Calculated properties

* 2H-MoS<sub>2</sub>, F–N defect pair (F<sub>S</sub>–N<sub>S</sub>): HSE06 hybrid DFT binding energy (energy released on pairing) for Fermi level at the valence band maximum 0.75 eV, binding energy (energy released on pairing) for Fermi level in the middle of the gap 0.87 eV, binding energy (energy released on pairing) for Fermi level at the conduction band minimum 0.40 eV, binding energy (energy released on pairing) for neutral defects 1.31 eV
* KTlO<sub>2</sub> in R-3m, Mg incorporated on the Tl sublattice, optimal growth conditions for forming the defect: r²SCAN with HSE06 band edges (remark: further charges may be stable) defect formation energy at the valence band maximum (q = +1) 1.10 eV, defect formation energy at the valence band maximum (q = 0) 1.60 eV, defect formation energy at the valence band maximum (q = -1) 2.46 eV
* (10-10) Fe<sub>7</sub>Al<sub>2</sub> surface in P-3m1, half a plane of Fe termination above Fe<sub>2</sub>Al: r2SCAN meta-GGA mean in-plane tensile surface stress 1.0 N/m
* (0001) CaHf<sub>4</sub>S<sub>8</sub> surface in R-3m, half a plane of Ca termination above 4 S: r2SCAN meta-GGA work function Φ 2.7 eV